DFT results

| Compound | Space group | Case | Method | Remark | Result |
|---|---|---|---|---|---|
| C10H11NTe | P-1 | at 2 GPa | r²SCAN+D3(BJ) | - | average electron effective mass 1.67 m_e |
| ordered In₀.₄Al₀.₂Ga₀.₄P₀.₈As₀.₂ | Cm | ε_[100] = -1.2%, uniaxial | PBEsol | - | calculated lowest direct band-gap energy E_dir 1.094 eV |
| Mg2FeCu3 | R-3m | - | PET-OMat-S (machine-learned potential) | not the ground state; without LO-TO splitting | highest-frequency Γ mode without LO–TO splitting 310 cm-1 |
| kyanite (Al2SiO5) | P-1 | +3% uniaxial strain along [010] | HSE06 | - | distance from Al to its farthest first-shell neighbor 2.045 angstrom; avg. transverse strain εT -0.563 % |